[rev-vdW-DF2//r2SCAN+rVV10] H2O on α-cristobalite SiO2(101) with 2.4 trimethylsiloxy and 2.4 OH groups per nm², coverage 0.61 per nm², intact (remark: not checked against measurements; one of several forms of this termination): binding energy to the surface (negative if bound) = -0.74 eV
[DD-PBE0 on r2SCAN+rVV10 geometries] Mg-substituted perovskite SrHfO3 (1 Mg on Sr sites per 8 formula units), stress-free, space group Pm (remark: not checked against measurements): calculated bandgap = 6.38 eV
[HSE06] alpha-aluminum(III) oxide in #167, Ba substitutional on Al (Ba_Al), with the pure elements as reservoirs (remark: a lower state may be missing; not checked against measurements): defect formation energy at mid-gap = 7.33 eV, stable charge state q at midgap EF = -1 e, formation energy E_f of the defect with charge +2 for a Fermi level at the top of the valence band = 7.56 eV, formation energy E_f of the defect with charge +1 for a Fermi level at the top of the valence band = 8.39 eV, formation energy E_f of the defect with charge 0 for a Fermi level at the top of the valence band = 9.65 eV, formation energy E_f of the defect with charge -1 for a Fermi level at the top of the valence band = 11.39 eV
[optB88-vdW//rev-vdW-DF2] CCCCC(a) → CCCC(a) + C(a) on the ruthenium (10-15) surface (remark: the same calculation in rev-vdW-DF2 missed its lab check): energy barrier for the surface reaction from the adsorbed initial state = 1.10 eV
[ωB97M-V/SMD//B3LYP-D4 with no outer waters] [MoCl2(OH)(H2O)3] (solvent: water), octahedral, quartet: E(HOMO) = -8.005 eV, LUMO energy level (E_LUMO, potentially a diffuse state) = 0.485 eV, continuum-model energy of solvation = -175.7 kJ mol⁻¹, μ = 10.51 D
[HSE06] Ga-Lu co-doped wurtzite AlN with 8.33% Ga and 8.33% Lu on the cation sites, stress-free, one quasi-random Al40Ga4Lu4N48 cell (remark: not checked against measurements): a-axis lattice parameter = 3.163 angstrom, lattice constant c = 5.037 angstrom
[RPBE on r2SCAN+rVV10 geometries] isolated Sc atom on a suspended pristine 1H-MoSe2 monolayer (remark: not checked against measurements; a trap on the path costs more to leave; assumes that the spin changes freely): energy barrier for passing through the monolayer from the landing site = 1.27 eV
[HSE06] an O vacancy near the interface of amorphous Al2O3 on bixbyite In2O3(001), 1.2 Å into the amorphous Al2O3 from interface 1, at a site bonded to 2 Al + 1 In (remark: one site in one model): net spin magnetic moment in charge state +2 = 0.00 μ_B, shortest Al-In distance across the vacancy in charge state +2 = 3.27 angstrom